Computed values

GGA-PBEsol predicts that an unsupported 2.94-nm-thick nanosheet with (100) faces, made of Ni (No. 225) (17 atomic layers thick, [011] transport at 300 K, states projected onto atom-centered spheres) has a relative contribution of atomic layer 7 from the top to the ballistic conductance of 5.9 %, a relative contribution of atomic layer 8 from the top to the ballistic conductance of 6.0 % and a relative contribution of atomic layer 9 from the top to the ballistic conductance of 6.0 %.